Calculated properties

| compound | system | functional | remark | Fermi level relative to the conduction band minimum [eV] |
|---|---|---|---|---|
| bulk InSb (F-43m) in which 6.25% of the indium sites are occupied by silicon (impurity density 9.0×10²⁰ cm⁻³) | periodic doping, neutral charge state, lattice vectors held at pristine r2SCAN+rVV10 values, SOC off | HSE06 on r2SCAN geometries | not checked against measurements; the Fermi level is uncertain; the sampled k-points may miss some valleys | 1.141 |